Computed values

| formula | system | method | remark | result |
|---|---|---|---|---|
| O-precovered Ru(0001) (11.8 O per nm²) with adsorbed NH<sub>2</sub> | 1.02 nm² surface supercell | RPBE//rev-vdW-DF2 | the same calculation in rev-vdW-DF2 missed its lab check on clean surfaces | formation energy (against NH3(g) and H2(g)) 0.45 eV; change in adsorption energy from the clean surface (positive if weaker) 0.63 eV |
| CCHCHCHCHO on the (211) surface of rhodium | - | optB88-vdW//rev-vdW-DF2 | the same calculation in rev-vdW-DF2 missed its lab check | formation energy (against CH4(g), H2O(g) and H2(g)) 4.22 eV |